Calculations on the reaction NH3 → NH2* + H* (dissociative adsorption) on adsorbate-free α-Al$_2$O$_3$(0001) surface (cell cross-section 1.37 nm² parallel to the surface) with HSE06-D3(BJ)//r2SCAN+rVV10 (remark: r2SCAN+rVV10 missed its lab check on barriers) yield an activation energy with respect to the adsorbed reactant of 0.92 eV, a transition-state energy relative to the separated reactants of -0.92 eV and a ΔE‡_rev of 0.07 eV.
With HSE06 on r2SCAN+rVV10 geometries, we obtain for a complex of one aluminum vacancy and one oxygen atom substituting for nitrogen at the (21-30)-oriented 180° domain wall of wurtzite AlN (stepped IDB* (a kink each 2½ cells), propagating through movement of those kinks, net defect charge -2, defect coordinates (0.333, 0.667, 0) and (0.333, 0.667, -0.5) referred to the cell of the nonpolar parent phase, one defect in each 82 Å² of wall) (remark: not checked against measurements; the defect partly reverses its neighbours; uncorrected for its images' field, which can attract the wall) an E$_b$ to the domain wall (positive if attractive) of 0.282 eV and a magnitude of ΔE between the domains on either side of the wall of 0.834 eV.
With optB88-vdW//rev-vdW-DF2, we obtain for CHNH(ads) → CH(ads) + NH(ads) on PtSi(011) with Si termination, axes b < a < c (remark: not checked against measurements; the surface itself rearranges) a reaction energy E$_{rxn}$, non-interacting separate adsorbates of 0.70 eV.
Calculations on the reaction Ga(OCH3)* + F* + CH3OH(g) → Ga(OCH3)2* + HF(g) at a top Ga atom (originally bonded to 5 F) on GaF3(01-12) at its fivefold site (2.01 nm² cell) with ωB97M-V//r2SCAN+rVV10 (remark: not checked against measurements; a state may be metastable) yield a ligand-uptake reaction energy of 0.19 eV.
Calculations on N2 adsorbed on bare C54-TiSi2(001) (coverage 0.64 per nm², intact) with r2SCAN+rVV10 (remark: not checked against measurements; the thin slab distorts; the surface is metastable, as it has a lower form; a bond of the surface opens) yield an adsorption energy, defined as E(adsorbate/surface) − E(surface) − E(free adsorbate) of -0.95 eV.
With LAK on r2SCAN geometries, we obtain for an In atom (bonded to 6 O; 3.71 Å from the defect) at interstitial H (charge -1; as H on metal; nearest metals In at 1.9 Å, In at 2.0 Å, Ga at 2.7 Å, Ga at 2.8 Å and Zn at 3.0 Å) in amorphous InGaZnO4 (cooled at 3 K/ps) (remark: such values missed their lab check, which had only other elements; a learned potential made the glass; usually not the lowest form at this charge) a ¹¹⁵In NMR quadrupolar coupling parameter C_Q of -213 MHz.
With rev-vdW-DF2, we obtain for an ordered monolayer of the carboxylic acid C13H26O2 (R-COOH → RCOO* + ½ H2, R = dodecyl) on Ru(0001) (clean surface) (5.29 molecules/nm², 1 per cell) (remark: this kind of calculation missed its lab check) a monolayer height, measured from the uncoated surface's highest atom to the molecules' highest atom with H omitted of 18.0 angstrom.
Calculations on H diffusing interstitially in Mo in Im-3m, #229 (excl. tunneling effects) with r2SCAN + harmonic transition-state theory (remark: this method missed its lab check on activation energies) yield a log10 diffusivity (m²/s, T = 100 °C) of -8.9, a log10 diffusivity (m²/s, T = 400 °C) of -7.9, a log10 diffusivity (m²/s, T = 800 °C) of -7.5, a diffusion activation energy Q (from the slope of the Arrhenius plot at 400 °C) of 0.17 eV and a log₁₀[D₀/(m² s⁻¹)] at 400 °C of -6.7.
Calculations on the band of the Si-Si stretch of SiH3 bonded to Si (mixed with the motion of the slab's own bonds; 2 modes per cell) at the reacting site after the step Si2H6(g) → SiH3* + SiH3* (at an adatom and the nearest rest atom (bare Si and bare Si)) on clean Si(111)-2×2 with adatoms (1.5 nm² cell) with r2SCAN+rVV10 (remark: the product may have lower forms; less sure, as it couples to atoms that were held) yield an intensity-weighted average harmonic wavenumber of 477 1/cm and a harmonic wavenumber after deuteration (H → D) of 466 1/cm.
With ωB97M-V without VV10//ωB97X-D3(BJ), we obtain for gaseous InMe2(CH2SiMe3) (name: dimethyl(trimethylsilylmethyl)indium) a permanent electric dipole moment of 0.26 D.
With LAK on r2SCAN geometries, we obtain for an In atom (bonded to 5 O; 3.38 Å from the defect) at interstitial H (charge -1; as H on metal; nearest metals In at 1.8 Å, In at 2.7 Å, In at 2.7 Å, In at 3.1 Å and In at 3.1 Å) in amorphous In-Ga-Zn oxide (In:Ga:Zn = 10:1:1) (remark: such values missed their lab check, which had only other elements; a learned potential made the glass; usually not the lowest form at this charge) a ¹¹⁵In NMR quadrupolar coupling parameter C_Q of 117 MHz.
With r²SCAN, we obtain for vanadium diffusing interstitially in w-AlN (path: the lowest for long-range travel within one plane, charge +2) (remark: depends on the cell's size; a rival form or path lies close; not checked against measurements) an activation volume for migration (positive when the barrier increases with pressure) of 5.0 Å^3.
With r2SCAN+rVV10, we obtain for an inhibitor layer of pyridine (bound by pyridine + H* → C5H6N*) on a-TiO$_2$ (4.1 OH/nm²) (1.46 nm² supercell, coverage of 0.7 molecules/nm²) (remark: one patch of a glass that a learned potential made) a fraction of surface area covered by the molecules' vdW spheres of 0.23, a maximum pinhole diameter of 7.7 angstrom and a mean h$_{top}$ of the molecules, measured from the surface of 0.2 angstrom.
Calculations on the reaction O-H* + MoCl5 → O-MoCl4* + HCl at a full inhibitor layer of trimethoxy(phenyl)silane (bound by SiPh(OMe)3 + H* → SiC8H11O2* + CH4O; 2.1 per nm²) on amorphous SiO2 with 4.1 OH per nm² (1.45 nm² cell) with HSE06-D3(BJ)//r2SCAN+rVV10 (remark: not checked against measurements; an unconfirmed saddle; one patch of a glass that a learned potential made; the slab has a lower form) yield a transition-state energy relative to the separated reactants of 0.14 eV, an energy barrier with respect to the adsorbed state of 0.95 eV and a ΔE$_{TS}$ = E$_{TS}$(with inhibitor) − E$_{TS}$(without inhibitor), best site on each surface of 0.65 eV.
Calculations on an O atom (bonded to 3 Ga at 1.82 to 2.08 Å) in amorphous In-Ga oxide (In:Ga = 1:5) (defect-free, quenched sample 2) with HSE06 on r2SCAN geometries (remark: such values missed their lab check; a learned potential made the glass) yield a nuclear quadrupole coupling constant C_Q of ¹⁷O of -4.62 MHz.
Calculations on a single Co adatom on Cu(111) with 0.25 ML In substituted into the top layer with r2SCAN+rVV10 (remark: not checked against measurements; the added element's arrangement is assumed) yield an activation energy for adatom hopping along the easiest direction of 0.551 eV.
Calculations on an In atom (neighbours O at 2.06, 2.09, 2.12, 2.17 and 2.29 Å; nearest metal In at 3.00 Å; 2.29 Å from the defect) at an O vacancy (charge +1; the missing O was bonded to 2 In and 2 Zn; nearest metals In at 2.3 Å, In at 2.3 Å, Zn at 2.7 Å, Zn at 3.1 Å and In at 3.7 Å) in amorphous 2:1:2 indium-gallium-zinc oxide with HSE06 on r2SCAN geometries (remark: not checked against measurements; a learned potential made the glass; it may ionize in a larger cell; this method's Ga and In couplings were 30 to 70% too small in two measured radicals; the isotropic part lacks core polarization; this form is never the stable one in HSE06) yield an A$_{iso}$(¹¹⁵In) of 287 MHz, a principal ¹¹⁵In hyperfine coupling constant of least magnitude of 281 MHz, a principal value of A(¹¹⁵In) with the second-largest magnitude of 281 MHz and a largest-magnitude principal value of the ¹¹⁵In hyperfine tensor of 298 MHz.
With RPBE//rev-vdW-DF2, we obtain for Al(C$_2$H$_5$)Cl(ads) → Al(C$_2$H$_5$)(ads) + Cl(ads) on Al-terminated γ-TiAl(110) (remark: this method puts whole depositions too far uphill) a reaction energy E$_{rxn}$, non-interacting separate adsorbates of 0.12 eV.
Calculations on an O atom (bonded to 3 In and 1 Zn at 2.03 to 2.24 Å) in amorphous 5:1:6 indium-gallium-zinc oxide (defect-free, melt-quenched sample 3) with r2SCAN with semicore states (remark: such values missed their lab check; a learned potential made the glass) yield a nuclear quadrupole coupling constant C_Q of ¹⁷O of 0.65 MHz.
Calculations on adsorption structure of AsH$_3$ on unterminated cubic TaN(100), distorted (0.65 intact molecules per nm²) with vdW-DF2 (remark: the thin slab distorts; the surface is metastable, as it has a lower form; at best metastable, as a reacted form is lower in r2SCAN+rVV10) yield a minimum As-Ta distance between adsorbate As and surface Ta of 2.87 angstrom.
With r2SCAN+rVV10, we obtain for the etch step *InF2 + HCl(g) → *InF2-Cl + H (on 1 O) (HCl splitting its H-Cl bond) on fluorinated C-type (bixbyite) In$_2$O$_3$(111) with 3.4 μ-F per nm² (computational cell spanning 1.78 nm² in the surface plane) (remark: not checked against measurements; no saddle was found) a reaction barrier relative to the initial structure of the pathway of 0.00 eV.
With ωB97M-V/SMD//B3LYP-D4 with no outer waters, we obtain for [Mn(NH$_3$)$_2$(H$_2$O)$_4$]3+ in water (octahedral, S = 2) an E(HOMO) of -11.326 eV, a lowest unoccupied MO energy (orbital may be spatially diffuse) of -2.297 eV, a ΔG$_{solv}$ (implicit solvent) of -1919.1 kJ mol⁻¹ and a dipole moment μ about the centre of mass of 2.90 D.
With transition-state theory on optB88-vdW//r2SCAN+rVV10, we obtain for tricarbonyl(trimethylenemethane)ruthenium adsorbed on a full inhibitor layer of pyrrole (bound by pyrrole → C4H4N* + ½ H2; 3.9 per nm²), less one molecule per cell, on clean TiN (100) facet (10 Pa gas pressure, 1.78 nm² cell) (remark: not checked against measurements; the inhibitors move aside, over an unknown barrier; with estimated vibrations) a log10 θ$_{eq}$ of the intact molecule at 250 °C, neglecting reactions of -2.0.
With ωB97X-D3(BJ), we obtain for gaseous InH3(C2H4)⁻ (doublet, anion of: (ethylene)trihydridoindium) a θ$_{min}$(H–In–H) of 111 degrees and a largest angle subtended at In by two H atoms of 112 degrees.
Calculations on Cu on B's site in BN in F-43m (in its lowest form at each charge) with DD-r2SCAN (remark: not checked against measurements) yield a charge-state transition level (0/1-) referenced to the VBM of 2.26 eV, a pressure dependence of the (0/-1) level above E$_V$, d(E$_T$ − E$_V$)/dP of 5 meV/GPa and a pressure coefficient of E$_C$ − ε(0/-1) of -1 meV/GPa.
With ωB97M-V//r2SCAN+rVV10, we obtain for the reaction N-H* + Hf(OiPr)4 → N-Hf(OiPr)3* + iPrOH (Hf(OiPr)4 = tetraisopropoxohafnium) on amorphous Si$_3$N$_4$ with 4.3×10¹⁴ cm⁻² NH$_2$ and 4.3×10¹⁴ cm⁻² NH (cell footprint 2.33 nm²) (remark: not checked against measurements; its edge-sharing tetrahedra may be unusually reactive; one patch of a glass that a learned potential made; the slab has a lower form) a ΔE$_{rxn}$ (separated reactants → adsorbed products) of -1.40 eV, a ΔE$_{rxn}$ (separated reactants → separated products) of -0.69 eV and a desorption energy E$_{des}$ of the gas-phase product of 0.71 eV.
Calculations on the gas-phase dissociation TiCpF⁺ → TiF⁺ + Cp with ωB97M-V//ωB97X-D3(BJ) (remark: not checked against measurements; unsure, as CCSD(T) disagrees) yield a dissociation energy D_0 of 4.79 eV.
With PBE0-D3(BJ)/SMD//B3LYP-D4, we obtain for the H$_2$O$_2$ + InCl$_2$(SbH$_2$)(H$_2$O) reaction yielding H$_2$O + InCl$_2$(OSbH$_2$)(H$_2$O) in water (1 M in pure H2O, no dissociation, no explicit solvent waters) (remark: checked against only a few measurements) a free energy of reaction ΔG$_r$ (T = 25 °C) of -260.1 kJ mol⁻¹.
With harmonic transition-state theory on optB88-vdW//rev-vdW-DF2, we obtain for SiH$_3$N(CH$_3$)$_2$* → N(CH$_3$)$_2$* + SiH$_3$* on Ni-terminated δ-Ni$_2$Si(100) (lattice parameters b < a < c) (remark: the same calculation in rev-vdW-DF2 missed its lab check on barriers; it probably has a faster way to split) a log10(k$_f$/s⁻¹) at 200 °C of 3.4, a log10(k$_f$/s⁻¹) at 300 °C of 5.1, a log10(k$_f$/s⁻¹) at 400 °C of 6.3, a log10 of the reverse rate coefficient in s⁻¹ per surface site at 300 °C, for unit coverages of the reacting species of 3.7 and a reactive sticking coefficient at 300 °C (log10) of 0.0.
With CCSD(T)//ωB97X-D3(BJ), we obtain for dissociative ionization of gas-phase MoFCl$_3$ by electron impact to give MoCl$_3$⁺ + F + 2e⁻ (remark: not checked against measurements) a 0 K thermochemical limit for the reaction of 13.56 eV.
Calculations on the metal atom (of those within 4 Å) whose 1s level changes most at an O vacancy (charge +2) in amorphous 3:1:1 indium-gallium-zinc oxide with HSE06 on r2SCAN geometries (remark: such values missed their lab check; a learned potential made the glass; some sites include a lasting rearrangement of the glass) yield a zinc-67 quadrupolar coupling magnitude C_Q averaged across 5 sites where the atom is zinc of 42.2 MHz, a min abs(C_Q) of ⁶⁷Zn over 5 sites where the atom is Zn of 23.0 MHz, an unsigned ⁶⁷Zn QCC (C_Q), max. over 5 Zn sites of 51.5 MHz and a 1σ scatter of absolute ⁶⁷Zn C_Q values over 5 sites occupied by Zn of 11.4 MHz.
With PBEsol, we obtain for magnesium- and titanium-codoped wurtzite AlN, with 16.7% and 16.7% of cation sites occupied, respectively ((0001)-oriented film at +1% biaxial strain, single Al$_{32}$Mg$_8$Ti$_8$N$_{48}$ special quasirandom structure, monodomain) (remark: not checked against measurements) an elastic stiffness constant C$_{11}$ of 299 GPa, an elastic stiffness constant C$_{12}$ of 128 GPa, an elastic stiffness constant C$_{13}$ of 118 GPa, an elastic stiffness constant C$_{33}$ of 203 GPa and an elastic stiffness constant C$_{44}$ of 99 GPa.